DFT results

Formula, Space group, System, Method, Remark, Result
gas-phase reaction MoOF4 + SiF(OH)(OSiH3)2 → MoO(OSiF(OSiH3)2)F3 + HF, -, second reactant: a molecular model of a silanol beside a fluoride; surface modeled: silica, PW6B95-D3(BJ)//ωB97X-D3(BJ) (ωB97X-V for some structures), not checked against measurements, enthalpy barrier at 298 K with respect to the free reactants on the singlet potential energy surface 11.1 kJ mol⁻¹
gaseous GeMe2F2, -, name: difluorodimethylgermane, B2GP-PLYP-D3(BJ)//ωB97X-D3(BJ), not checked against measurements; the ion is at best metastable, vertical electron detachment energy of the anion 2.07 eV
gaseous InF3, -, -, ωB97X-D3(BJ), -, electric dipole moment 0.01 D
[Cu(NH3)(OH)(H2O)3]⁺ in aqueous solution, -, "square pyramidal, doublet", ωB97M-V/SMD//B3LYP-D4 with no outer waters, -, Cu–N(NH₃) WBI 0.26; Wiberg bond order of the Cu–hydroxide bond 0.35; lowest Cu–OH2 Wiberg bond index 0.06; maximum Cu–OH₂ Wiberg bond index 0.14
reaction Si(CH3)3(N(C(CH3)(NCH3))(CH3))* → Si(CH3)2(N(C(CH3)(NCH3))(CH3))* + CH3* on Ru(0001), -, -, optB88-vdW//rev-vdW-DF2, not checked against measurements, ΔEr (each adsorbed species calculated separately) -1.04 eV
wurtzite zinc oxide, -, "ruthenium-for-zinc substitution, charge +1, spin 5/2, about C3v symmetry, nucleus: O with 4 Zn at 1.95 to 1.97 Å, 4.98 Å from the atom with the most spin, mean of 9 alike", PBEsol on HSE06 geometries, -, ¹⁷O isotropic hyperfine coupling constant -0.94 MHz; uniaxial hyperfine constant b of the oxygen-17 nucleus (A∥ = a + 2b) -0.29 MHz; ¹⁷O quadrupolar coupling constant CQ -0.22 MHz; site spin magnetisation (Voronoi-cell integration) 0.007 electrons
bare W(110) as against amorphous TiO2 with 4.1 × 10¹⁴ OH/cm², -, "initial uptake of tetrakis(dimethylamido)hafnium after the inhibitor butanal (100 Pa; a full layer wherever it stays), at 10 Pa precursor", transition-state theory on r2SCAN+rVV10 (no better than guessing on published processes), "this method missed its lab check on sticking probabilities; first steps on ideal surfaces, not a film's selectivity; one patch of a glass that a learned potential made; this approach missed its lab check on selectivity; uptake on TiO2 is rough; uptake on W(110) may be too high", log10 uptake rate on W(110) minus log10 uptake rate on TiO2 at 150 °C -17.8; log10 uptake rate on W(110) minus log10 uptake rate on TiO2 at 250 °C -16.5; log10 uptake rate on W(110) minus log10 uptake rate on TiO2 at 350 °C -15.5
surface reaction CH2CHCH2O_ads → CH2CHCH2_ads + O_ads on single-crystal Cu(111), -, -, r2SCAN+rVV10//rev-vdW-DF2, the same calculation in rev-vdW-DF2 missed its lab check, activation barrier relative to the adsorbed reactant 0.86 eV
gas-phase silylation Ru(EtCp)2 + SiH4 → Ru(EtCp)(SiH3) + EtCpH, -, EtCpH: 1-ethylcyclopentadiene, PBE0-D3(BJ)//ωB97X-D3(BJ), not checked against measurements, enthalpy change at 298 K from the separated reactants to the singlet activated complex of step 1 of 2 138.3 kJ mol⁻¹
non-crystalline In–Ga–Zn oxide with [In]:[Ga]:[Zn] = 2:1:3, -, "O atom (bonded to 1 In, 1 Ga and 1 Zn; 3.30 Å from the defect) at an O vacancy holding one H (charge -1; as H on metal; the missing O was bonded to 1 In and 2 Zn; nearest metals Zn at 1.9 Å, Zn at 2.2 Å, In at 2.4 Å, In at 2.8 Å and Zn at 3.1 Å)", r2SCAN, "such values missed their lab check; a learned potential made the glass; it may ionize in a larger cell; metals trap two of the electrons, and in HSE06 such forms are almost never as stable as charge +1; the sign means little, as η is near 1", ¹⁷O quadrupolar coupling constant C_Q 4.52 MHz; electric field gradient asymmetry parameter 0.92
O-vacancy defect in a-In-Ga-Zn-O of metal composition In:Ga:Zn = 2:1:2 (atomic), -, "161-atom cell, configuration 7, Fermi energy at the conduction band edge, ½O2 reference", HSE06 (relaxed in HSE06), a learned potential made the glass; not checked against measurements; the highest saddle's energy is only estimated, "E_f + Em (lowest formation energy, long-range migration barrier), q = +2 3.14 eV"
dipolar dissociation (DD) channel e⁻ + HfF(NH2) → F⁻ + [Hf(NH2)]⁺ + e⁻ (gas phase), -, -, PBE0-D3(BJ)//ωB97X-D3(BJ), not checked against measurements; the spin-orbit correction may lower a closed shell slightly too much, thermodynamic threshold (T = 0 K) 9.74 eV
β-Si3N4(0001) with 6.0 Si-H and 6.0 NH per nm², -, "Mo(CO)6 adsorbed, 1.50 nm² cell", optB88-vdW//r2SCAN+rVV10, not checked against measurements, non-dissociative adsorption energy (negative if bound) -0.57 eV
reactant complex of the gas-phase oxidative addition Ru(chd)(CO)2 + SiH2Cl2 → RuH(SiHCl2)(chd)(CO)2, -, "singlet; chd: 1,3-cyclohexadiene", ωB97X-D3(BJ), -, silicon–hydrogen distance for the bond that the reaction cleaves 1.47 Å; MBO(Si–H) for the bond broken during the reaction 0.95; Ru-Si bond distance (bond that forms during the reaction) 3.29 Å; MBO of the Ru–Si bond that forms in the reaction 0.07; Ru-H bond distance (bond that forms during the reaction) 3.39 Å; MBO of the Ru–H bond that forms in the reaction 0.00
borosilicate glass with an atomic ratio B:Si = 4:15 (modeled as Si30B8O72), -, "reaction Si-O + HF → Si-F + H-O of one molecule with one Si-O bond, 3 typical bonds, averaged", rev-vdW-DF2 on r2SCAN+rVV10 geometries, the same calculation in r2SCAN+rVV10 missed its lab check on reaction energies; the glass is a bond-switching model, energy of the product minus that of the free molecule plus the empty glass 0.20 eV
near-interface Si vacancy in a pseudomorphic Si0.75Ge0.25/Si(001) heterostructure, -, "7.5 Å from interface 1 into the Si, bonded to 4 Si atoms", HSE06, one site in one model; this method missed its lab check, position of the vertical 0 → -1 level above the top of the valence band of Si0.75Ge0.25 0.70 eV; ionic relaxation energy in charge state -1 after a vertical transition from charge state 0 0.23 eV; position of the vertical -1 → 0 level above the top of the valence band of Si0.75Ge0.25 0.33 eV; ionic relaxation energy in charge state 0 after a vertical transition from charge state -1 0.15 eV; configuration coordinate displacement ΔQ for the 0/-1 transition 3.5 amu^½ Å
"aqueous-phase reaction GeH(SiH3)2-GeH3 + F⁻ (Ge–Ge cleavage, SiGe cluster model)", -, "adduct-free direct pathway, 1 M etchant, 3 added explicit waters", LC-ωPBE-D3(BJ)/SMD//B3LYP-D4, this method missed its lab check; ωB97M-V's barriers for Ge and SiGe are far above those from measured etch rates, "overall free-energy barrier ΔG‡ (25 °C, largest climb from the reactants or any earlier minimum) 178.9 kJ mol⁻¹; common logarithm of the transition-state theory (TST) rate per bond per second in 1 molar etchant at 25 °C -18.5"
CH3C(C)NC(ads) → CH2C(C)NC(ads) + H(ads) on CoSi(100) with mixed Co/Si termination, -, -, r2SCAN+rVV10//rev-vdW-DF2, the same calculation in rev-vdW-DF2 missed its lab check; the slab's lower magnetic state isn't used, activation barrier relative to the adsorbed reactant 0.57 eV
non-crystalline InGaZnO4, -, "O atom (neighbours Ga at 1.81 Å (which has 4 O), Ga at 1.85 Å (4 O), Zn at 2.08 Å (4 O)), no defects, quench #5, broadening = 1 eV, energy calibrated to expt. ZnO peak", r2SCAN with a full core hole, such values missed their lab check; a learned potential made the glass, photon energy at which the O K-edge absorption cross section first reaches 0.25 Mb 532.73 eV; spectral centroid Ec of the oxygen K-edge absorption in the range 528 to 548 eV 538.51 eV; O K-edge XAS peak position (only peak) 535.7 eV
S/Mo(100) with 10.1 S atoms nm⁻² adsorbed on the originally clean surface, -, "reaction 1/2 S2(g) → S(surface), 0.79 nm^2 surface supercell", RPBE//r2SCAN+rVV10, r2SCAN+rVV10 missed its lab check; r2SCAN+rVV10's magnetism here may be an artefact, "integral reaction energy at this coverage, averaged from zero coverage -2.97 eV; avg. reaction energy, initial coverage 7.6 nm⁻², final coverage as stated -2.41 eV"
rutile-phase TiO2 with 3 substitutional Zr on the Ti sublattice per 8-formula-unit supercell, -, "1 SQS, zero stress, SG Cm, ideal rutile axes a ≤ b, single domain, 0 K, const. strain", LDA, "the same calculation in r2SCAN+rVV10 missed its lab check; the cell is polar, so this may be a frozen ferroelectric's response; undoped rutile TiO2 comes out much too soft", avg. static dielectric constant κ 162; static dielectric constant along a 203; b-axis static dielectric constant 194; static permittivity parallel to the c axis 88.2
amorphous InGaO_x (In/Ga = 1/2), -, "Ga atom (bonded to 4 O at 1.82 to 1.90 Å) (the higher in coupling of 2 such), no defects, quench #2", r2SCAN with semicore states, such values missed their lab check; a learned potential made the glass, ⁷¹Ga quadrupole coupling constant (C_Q) -14.3 MHz
zirconium trialuminide, No. 139, "magnesium-for-aluminum substitution, Al 4d site, D0_23 structure", r2SCAN + defect scattering theory, not checked against measurements, "Δρ0,avg/c in the dilute limit 2.52 μΩ cm per at.%; a-axis residual resistivity per atomic percent in the dilute limit 1.39 μΩ cm per at.%; specific residual resistivity along the c axis (dilute limit) 4.78 μΩ cm per at.%"
Ge, Fd-3m, "under a constant hydrostatic pressure of 4 GPa, in tension along [111], other stresses relaxed, stress and strain counted from the hydrostatic state", RPBE, -, tensile Cauchy stress σ at a strain of 1% 1.35 GPa; tensile Cauchy stress σ at a strain of 2.5% 3.35 GPa; tensile Cauchy stress σ at a strain of 5% 6.38 GPa; tensile Cauchy stress σ at a strain of 7.5% 9.08 GPa; tensile Cauchy stress σ at a strain of 10% 11.2 GPa; tensile Cauchy stress σ at a strain of 12.5% 12.8 GPa
monoclinic hafnium oxide, -, "ruthenium-for-hafnium substitution, charge +1, spin 3/2, about C1 symmetry, nucleus: O with 1 Ru at 2.06 Å and 3 Hf at 2.18 to 2.31 Å, 2.06 Å from the atom with the most spin", r2SCAN on HSE06 geometries, -, ¹⁷O quadrupolar coupling constant CQ -3.35 MHz; site spin magnetisation (Voronoi-cell integration) 0.085 electrons
substitutional C on the Si site near the SiO2/4H-SiC(1-100) interface, -, "in 4H-SiC, 2.0 Å from interface 1, site coordinated by 4 C", HSE06, one site in one model; this method missed its lab check, "ε(0/-1) − E_VBM, a-SiO2 5.23 eV; (0/-1) charge transition level below the CBM of amorphous SiO2 2.24 eV"
CH3C adlayer on the Si-terminated TiSi(210) surface (b < c < a), -, cell cross-section 0.97 nm^2, RPBE//rev-vdW-DF2, "not checked against measurements; a forced packing, past saturation", "average formation energy per adsorbate at a coverage of 11.3 nm⁻², relative to gas-phase CH4 and H2 3.83 eV"
splitting of HCO* into CH* and O* on the RhAl(110) facet, -, -, non-spin-polarized r2SCAN+rVV10//rev-vdW-DF2 in VASP, the same calculation in rev-vdW-DF2 missed its lab check; these minima needn't be the lowest, ΔE‡_fwd relative to the local minimum adjoining the TS on the reactant side 1.136 eV; reverse barrier from the local minimum just after the transition state 1.061 eV
copper dialuminide, No. 140, "self-supporting film (orientation (110), thickness 3.96 nm), atomic layers: 37, termination: Al on both faces, as-cut spacing to next Al layer: 1.35 Å, temperature: 300 K, transport direction: [001]", RPBE on rescaled r2SCAN geometries, not checked against measurements, G_ball/W 44.6 G₀/nm; area-normalized ballistic conductance 0.856 ×10¹⁵ S/m²; ratio of ballistic conductance per cross-sectional area to that of the bulk 0.758; σ/σ_bulk (same constant τ) 0.634
Rh atom dissolved interstitially in amorphous Al2O3, -, "total charge +1, sample mean over the set of cells", DD-PBE0 on r2SCAN geometries, not checked against measurements; a learned potential made the glass; an electronic state is unsure; a lower path may be missing, ΔE‡ for 10 Å migration from the lowest-energy site 2.77 eV
"AlN with 4.17% cation-site B doping in the layered-hexagonal (h-BN-type) phase, layers held planar", -, "pinned to the wurtzite polymorph's (0001) surface mesh, biaxial in-plane strain of -3%, cation disorder from a single Al46B2N48 SQS", PBEsol, not checked against measurements, lattice parameter a 2.998 Å; unit-cell parameter c 4.738 Å
isolated Ir adatom at an Ge-alloyed A-type step edge on Ir(111) (Ge in alternate edge sites), -, -, r2SCAN+rVV10, "this method missed its lab check on metal adatoms; the adatom is metastable, as it's lower once it enters or rearranges the surface; the added element's arrangement is assumed", "step-foot adsorption energy, E_ads = E(slab+atom) − E(slab) − E(atom) -6.849 eV"